Simulation summary

Crystal  Space group  System  Method  Remark  Result  measured
ordered Mg0.75Hg0.25O  P-6m2  -  SevenNet-l3i5 (machine-learned potential)  -  C44 52.69 GPa; Poisson's ratio (Hill) 0.411  -
Al4Co3Sc  Im-3m  -  GGA-PBEsol  -  cell volume per atom 13.1 Å³/atom  -
B8MnW3  Fmmm  -  optB88-vdW  not the ground state; doubtful: it includes the strain energy of another functional's geometry  enthalpy of mixing ΔH_mix from the P6/mmm end members MnB2 and WB2 -4.629 meV atom⁻¹  -
Ba3Sc2ZrO9  P-3m1  -  HSE  -  formation energy -2.97 eV atom⁻¹  -
Al4Co  I4/mmm  +1.12% shear strain between [110] and [001]  r²SCAN  -  mean distance to the closest neighbouring atom 2.569 Å; shortest center-to-vertex distance in the Al coordination polyhedron 2.445 Å; distance from Al to its farthest first-shell neighbor 2.977 Å  -
Ta  Im-3m  -  vdW-DF3-opt1  -  computed band-gap energy 0.00 eV  band gap = 0 eV (a metal, no gap)
Hf3SeTe2  R32  -  r²SCAN  -  cell volume per atom 22.1 Å³/atom  -
AlRh2Si2  P-3m1  on the lattice of Ni2AlSi2  GGA-PBEsol  without LO-TO splitting  maximum zone-center phonon frequency (no LO-TO splitting) 505 cm-1  -